Calculated properties

Task: estimate the PBEsol+U+V result for Li2FeF4 in Pbam.
Answer: d share of the valence-band top by PBEsol+U+V 93 %, mean U by linear response 6.26 eV and mean V to the ligands by linear response 1.11 eV